Computed values

low-density amorphous InGaZnO4 (5.24 g/cm³), Zn atom (bonded to 4 O at 1.90 to 2.23 Å), no defects, quench #4; LAK on r²SCAN geometries (remark: such values missed their lab check; a learned potential made the glass); zinc-67 quadrupolar coupling C_Q 35.3 MHz